Calculated properties

r2SCAN gives the (100) surface of VWRu (P4/nmm) (6.1 Å film) a specific surface energy of 3.29 J/m2. PBEsol predicts that neutral C_{i} in palladium ditelluride (Pnma, no. 62) (24-atom cell) has a D(E) averaged from about 0.4 eV below to about 0.4 eV above EF of 0.440 states/eV per atom.